DFT results

RbAsF6 in R-3, on the lattice of KAsF6 | PBE0 | calculated smallest direct gap: 8.204 eV